DFT results

Formula & Symmetry & Method & Result \\
\hline
LiB3N3I & P3 & rev-vdW-DF2 & ρ 2.91 g/cm^3 \\
Ba$_5$Sb$_2$Te$_4$F$_8$ & Fmm2 & rev-vdW-DF2 & ρ 5.42 g/cm^3; formation energy with respect to competing phases 22 meV per atom \\